Calculated properties

Within PET-OMat-S+D3(BJ) (machine-learned potential), monoclinic HSbSe2 (space group C2/m, #12) is found to have a formation enthalpy of -0.14 eV atom⁻¹.
orthorhombic Nb3CrN3 (space group Immm, #71) was studied in WC (remark: doubtful: it includes the strain energy of another functional's geometry), where its formation enthalpy equals -1.14 eV atom⁻¹.